DFT results

## TiAlTa2C4 (space group #10)
LDA results
electronic DOS in a window of about ±0.4 eV centered on the Fermi energy: 0.237 states/eV per atom